Computed values

formula  space group  case  method  remark  result
Sb3Sc4Se  Pmm2  neutral Sc(Sb) center (site 1 of 3), supercell of 32 atoms  r²SCAN  -  mean radial displacement of the defect's first coordination shell (positive outward) 0.075 angstrom; largest atomic shift in the host crystal 0.230 angstrom
ordered Cd0.875Zn0.125Se0.625Te0.375  P3m1  neutral V(Te) center (site 3 of 3), supercell of 48 atoms  r²SCAN  -  mean radial displacement of the defect's first coordination shell (positive outward) -0.396 angstrom; largest atomic shift in the host crystal 0.710 angstrom
InNa5S4  P2_1/m  neutral V(Na) center (site 3 of 4), supercell of 40 atoms  r²SCAN  -  mean radial displacement of the defect's first coordination shell (positive outward) 0.156 angstrom; largest atomic shift in the host crystal 0.486 angstrom
Cu3O12Ti4  Im-3  neutral V(Cu) center, supercell of 38 atoms  r²SCAN  -  mean radial displacement of the defect's first coordination shell (positive outward) 0.189 angstrom; largest atomic shift in the host crystal 0.195 angstrom
In2MnZr6  P-62m  neutral V(Zr) center (14-fold site), supercell of 27 atoms  r²SCAN  doubtful: the result may have an error that comes from the set-up or the analysis  mean radial displacement of the defect's first coordination shell (positive outward) -0.134 angstrom
Nb2Rh9Zn  P4/mmm  neutral Zn(Nb) center, supercell of 48 atoms  r²SCAN  -  mean radial displacement of the defect's first coordination shell (positive outward) -0.007 angstrom; largest atomic shift in the host crystal 0.041 angstrom
AuPtTi  I4mm  neutral Ti(Au) center, supercell of 27 atoms  r²SCAN  -  mean radial displacement of the defect's first coordination shell (positive outward) -0.021 angstrom; largest atomic shift in the host crystal 0.291 angstrom
Pt5Rh3  I4/mmm  neutral V(Pt) center (next to 6 Pt and 6 Rh), supercell of 32 atoms  r²SCAN  -  mean radial displacement of the defect's first coordination shell (positive outward) -0.068 angstrom; largest atomic shift in the host crystal 0.089 angstrom
Hf5Ru6Zr  Cmmm  neutral Zr(Hf) center (site 3 of 3), supercell of 36 atoms  r²SCAN  -  mean radial displacement of the defect's first coordination shell (positive outward) 0.007 angstrom; largest atomic shift in the host crystal 0.007 angstrom
As2BiSr5  I4/mcm  neutral V(Sr) center (3-fold site), supercell of 32 atoms  r²SCAN  -  mean radial displacement of the defect's first coordination shell (positive outward) 0.109 angstrom; largest atomic shift in the host crystal 0.376 angstrom
ordered Si0.25Ge0.75C  Cm  neutral V(C) center (site 4 of 4), supercell of 32 atoms  r²SCAN  -  mean radial displacement of the defect's first coordination shell (positive outward) 0.009 angstrom; largest atomic shift in the host crystal 0.174 angstrom
AuPt8  I4/mmm  neutral V(Pt) center (next to 2 Au and 10 Pt), supercell of 27 atoms  r²SCAN  -  mean radial displacement of the defect's first coordination shell (positive outward) -0.059 angstrom; largest atomic shift in the host crystal 0.114 angstrom
HS2Sb  P-1  neutral V(Sb) center, supercell of 32 atoms  r2SCAN+D3(BJ)  doubtful: the result may have an error that comes from the set-up or the analysis  mean radial displacement of the defect's first coordination shell (positive outward) 0.934 angstrom
Al2InZr  I-4m2  neutral V(Al) center (site 1 of 2), supercell of 36 atoms  r²SCAN  -  mean radial displacement of the defect's first coordination shell (positive outward) -0.009 angstrom; largest atomic shift in the host crystal 0.058 angstrom
Al2GeO7Si  Cc  neutral V(O) center (site 3 of 7), supercell of 44 atoms  HSE06  -  mean radial displacement of the defect's first coordination shell (positive outward) -0.067 angstrom; largest atomic shift in the host crystal 0.215 angstrom
AgGa4Ir3Sr2  P-4m2  neutral V(Ir) center (4-fold site), supercell of 30 atoms  r²SCAN  -  mean radial displacement of the defect's first coordination shell (positive outward) 0.146 angstrom; largest atomic shift in the host crystal 0.148 angstrom
AgCl6Na2Sc  R3  neutral V(Cl) center (site 1 of 2), supercell of 30 atoms  GGA-PBEsol  -  mean radial displacement of the defect's first coordination shell (positive outward) 0.393 angstrom; largest atomic shift in the host crystal 0.911 angstrom
MnRh2Ti3  P4/mmm  neutral V(Ti) center (8-fold site), supercell of 24 atoms  r²SCAN  -  mean radial displacement of the defect's first coordination shell (positive outward) -0.012 angstrom; largest atomic shift in the host crystal 0.060 angstrom
ordered W0.75Mo0.25Se0.25Te1.75  P3m1  neutral V(W) center (site 2 of 3), supercell of 36 atoms  r2SCAN+rVV10  -  mean radial displacement of the defect's first coordination shell (positive outward) -0.068 angstrom; largest atomic shift in the host crystal 0.076 angstrom
Bi2Mg6N  Fm-3m  neutral V(Mg) center, supercell of 36 atoms  r²SCAN  -  mean radial displacement of the defect's first coordination shell (positive outward) 0.288 angstrom; largest atomic shift in the host crystal 0.288 angstrom
Ag6BaIn6  C2/m  neutral Ba(In) center (site 3 of 3), supercell of 26 atoms  r²SCAN  -  mean radial displacement of the defect's first coordination shell (positive outward) 0.132 angstrom; largest atomic shift in the host crystal 0.327 angstrom
CGe15  P1  neutral V(Ge) center (site 2 of 15), supercell of 32 atoms  r²SCAN  doubtful: the result may have an error that comes from the set-up or the analysis  mean radial displacement of the defect's first coordination shell (positive outward) 0.478 angstrom
CuI3  P-1  neutral I(Cu) center, supercell of 32 atoms  r²SCAN  -  mean radial displacement of the defect's first coordination shell (positive outward) 0.480 angstrom; largest atomic shift in the host crystal 1.011 angstrom
In3As2Sb  P63mc  neutral As-on-Sb antisite, 36-atom cell  r²SCAN  -  mean radial displacement of the defect's first coordination shell (positive outward) -0.140 angstrom; largest atomic shift in the host crystal 0.142 angstrom